{"formula": "VBa2O4", "sg": "I4/mmm", "case": "(100) in-plane biaxial strain of +3%", "xc": "HSE03", "average volume per atom [Å^3/atom]": 16}
{"formula": "Zr3S2Se4", "sg": "P-3m1", "xc": "rVV10+SOC", "average volume per atom [Å^3/atom]": 25}
{"formula": "TiTaCo2Ge2", "sg": "P4mm", "xc": "PBEsol", "average volume per atom [Å^3/atom]": 14}
{"formula": "AuLiCl2", "sg": "I-42d", "xc": "PBEsol", "average volume per atom [Å^3/atom]": 22}